Relaxed structures from a DFT study of interstitial Pt in MgZn3Se4 (P-43m)

They can include metastable forms and reference structures, such as a clean host or a free molecule. Learned potentials proposed many of the starting structures, and made any amorphous part.

A periodic cell (Mg6PtSe24Zn18, charge +1, net moment 1 μB), relaxed in r2SCAN:
49
Lattice="-5.7376 -5.7376 5.7376 -5.7376 5.7376 5.7376 -5.7376 0 -11.4751" pbc="T T T"
Zn -8.564 -0.01 -8.612
Se -9.976 -1.451 -7.202
Se -7.192 1.458 -7.228
Se -9.952 4.218 -7.172
Mg -5.761 -0.018 -5.758
Zn -8.599 -2.89 -5.738
Mg -11.461 -0.002 -5.725
Zn -8.56 2.823 -5.717
Mg -11.415 5.66 -5.689
Se -9.996 -4.267 -4.274
Se -7.229 -1.47 -4.285
Se -9.99 1.45 -4.266
Se -12.913 -1.463 -4.249
Zn -3.046 -0.08 -2.969
Zn -11.456 -2.892 -2.864
Zn -5.778 -2.877 -2.918
Zn -8.619 -0.025 -2.868
Zn -11.465 2.831 -2.88
Zn -5.771 2.865 -2.9
Zn -14.271 -0.039 -2.8
Se -7.234 -4.248 -1.51
Se -10.004 -1.482 -1.469
Se -4.318 -1.479 -1.48
Se -7.215 1.477 -1.494
Se -10.032 4.301 -1.521
Se -12.918 1.469 -1.444
Zn -8.694 2.852 -0.13
Zn -8.605 -2.878 -0.007
Mg -11.45 -0.005 0.003
Mg -5.755 0.041 -0.014
Se -10.051 -4.258 1.43
Se -7.213 -1.436 1.436
Se -7.105 4.201 1.432
Se -12.935 -1.458 1.457
Se -4.262 1.441 1.481
Se -9.984 1.509 1.455
Pt -6.367 -5.105 2.649
Zn -5.641 -2.692 2.784
Zn -14.334 0.007 2.832
Zn -8.583 0.034 2.836
Zn -5.673 2.821 2.913
Se -10.019 -1.444 4.19
Se -7.187 1.452 4.268
Se -7.281 -4.22 4.623
Mg -11.486 0.016 5.619
Zn -8.553 2.923 5.634
Zn -8.802 -2.665 5.876
Se -9.93 1.367 7.181
Se -7.223 4.212 7.208
